DFT results

According to GAM, $\mathrm{V_{Sr}}^{×}$ in trigonal Sr$_3$Ga$_3$Ge$_2$TaO$_{14}$ [P321] (46-atom cell) has a total spin magnetic moment of the cell of 2.001 μ_B and a maximum local spin moment of 0.399 μ_B.
According to r²SCAN+D3(BJ), a sheet of Hf3VTe8 [R-3m] (2 layers) (remark: doubtful) has a net magnetic moment μ of 0.14 μB per atom.
At the HSEsol level, $\mathrm{Ge_{Si}}$ (4-fold site) in tetragonal Sr$_2$MgPd$_4$Si$_3$ [P$\bar{4}$m2] (1 in 12) shows a mean density of states in a window of roughly ±0.4 eV centred on E$_F$ of 0.397 states/eV per atom.
According to PBEsol, a (11$\bar{2}$0) slab of rhombohedral TaVMoC$_2$ [R3m] (4.5 Å film) has a work function of 3.91 eV.
At the PBEsol level, hexagonal Zr$_4$SnC$_2$Se [P$\bar{6}$m2] (remark: doubtful) shows a mean density of states in a window of roughly ±0.4 eV centred on E$_F$ of 0.281 states/eV per atom.
According to HSE06, $\mathrm{Mn_{Nb}}$ in hexagonal Nb$_2$CuC [P6$_3$/mmc] (1 in 16) has a mean density of states in a window of roughly ±0.4 eV centred on E$_F$ of 0.468 states/eV per atom.
According to r²SCAN, Ni substituting for Rh in ScHfRhZn [F-43m] (1 in 8) has a substitutional energy of 1.08 eV.
At the PBEsol level, a (100) slab of orthorhombic La$_6$PtZn$_5$ [Cmmm] (7.8 Å film) shows a surface energy of 0.90 J/m2.